First-principles data

Calculations on the homogeneous gas reaction MoOCl4 + H2 → MoH(OH)Cl4 (addition route) with ωB97X-D3(BJ) yield a distance between the formerly bonded H atoms in the product of 3.37 angstrom, a bond order (Mayer) of the cleaved hydrogen–hydrogen bond in the reaction product of 0.00, a new Mo–H bond length in the product of 1.62 angstrom, a Mayer bond order between the newly bonded Mo and H atoms in the product of 0.83, a new H–O bond length in the product of 0.98 angstrom and a Mayer bond order between the newly bonded H and O atoms in the product of 0.91.
Calculations on the oxidative addition Ru(CH2CHCH2)2(g) + H2(g) → RuH2(CH2CHCH2)2(g) with ωB97X-D3(BJ) yield a distance between the formerly bonded H atoms in the product of 1.72 angstrom, a bond order (Mayer) of the cleaved hydrogen–hydrogen bond in the reaction product of 0.00, a new Ru–H bond length in the product of 1.54 angstrom, a Mayer bond order between the newly bonded Ru and H atoms in the product of 0.88 and a Hirshfeld charge of the ruthenium atom in the product of 0.37 e.
With ωB97X-D3(BJ), we obtain for the gas-phase abstraction NbH3Cp2 + H → NbH2Cp2 + H2 a H–H bond distance (new bond, second product) of 0.76 angstrom and a Mayer bond order (MBO) of the H–H bond formed in the second product of 1.00.
With r2SCAN meta-GGA, we obtain for the H-H pair (interstitial H) in cubic copper (space group Fm-3m) (108-site supercell) a H–H interatomic distance (most energetically favourable geometry identified) of 4.38 angstrom.
With ωB97X-D3(BJ), we obtain for the transition state of the gas-phase oxidative addition IrCl3 + H2 → IrH2Cl3 (singlet path, step 2 of 2) a bond length d_H–H of the cleaving bond of 1.32 angstrom, a Mayer bond index of the scissile H–H bond of 0.18, an Ir–H distance for the shorter bond formed in the reaction of 1.55 angstrom, an Ir-H Mayer index, shorter of the reaction's new bonds of 0.80, an Ir···H separation for the longer bond made in the reaction of 1.58 angstrom and a Mayer bond order of the longer Ir-H bond formed in the reaction of 0.69.
With ωB97X-D3(BJ), we obtain for the AlH(CH3)2 + CH3OH → Al(CH3O)(CH3)2 + H2 TS (protolysis, gas phase) (singlet path) an interatomic distance of the nascent H-H bond of 1.06 angstrom and a Mayer bond-order index for the developing H-H bond of 0.42.
With ωB97X-D3(BJ), we obtain for the transition state of the gas-phase oxidative addition Ru(dmbd)(CO)2 + H2 → RuH2(dmbd)(CO)2 (singlet path, step 2 of 2; dmbd: 2,3-dimethylbutadiene) a bond length d_H–H of the cleaving bond of 1.57 angstrom, a Mayer bond index of the scissile H–H bond of 0.12 and a Ru–H distance (bond formed in the reaction) of 1.60 angstrom.